Calculated properties

At the DFT (PBE) level, InBi (space group #129) shows a resistivity times mean free path, ρλ (along c) of 34.84 10⁻¹⁶ Ω m². At the DFT (PBEsol) level, RuCo2Si3 (space group #123) shows a resistivity times mean free path, ρλ (along c) of 37.12 10⁻¹⁶ Ω m².